First-principles data

| formula | system | theory | remark | ¹⁷O quadrupole coupling constant (C_Q) [MHz] | η<sub>Q</sub> |
|---|---|---|---|---|---|
| amorphous InGaZnO4 of low density (5.53 g/cm³) | O atom (bonded to 2 In and 1 Ga; 2.85 Å from the defect) at interstitial H (charge -1; as H on metal; nearest metals Zn at 1.6 Å, Zn at 1.7 Å, In at 2.3 Å, Ga at 3.3 Å and Zn at 3.5 Å) | r²SCAN | such values missed their lab check; a learned potential made the glass; usually not the lowest form at this charge | 5.45 | 0.41 |